Calculated properties

Q: What does hybrid DFT (HSE06) give for an Au interstitial defect in diamond cubic silicon (charge 0, spin 1/2, about Td symmetry, nucleus: Si with 4 Si at 2.34 to 2.35 Å, 4.83 Å from the atom with the most spin, mean of 4 alike) (remark: this charge is never the stable one; probably depends on the cell's size)?
A: The atomic spin population (Voronoi partitioning) is 0.037 electrons, the PAW-sphere s spin population of the atom is 0.008 electrons and the l = 1 component of the spin population in the atom's PAW sphere is 0.012 electrons.